Ca at the Σ9 (114)[1-10] symmetric tilt grain boundary in bcc Mo (one solute atom per 0.84 nm²) was studied in DFT (r2SCAN) (remark: only its sign was checked against measurements), where its Rice-Wang change in the work of separation per solute atom (negative if embrittling) (solute left where the cleavage finds it) equals -1.59 eV and its change in the work of separation per area (solute left where the cleavage finds it) equals -0.30 J/m².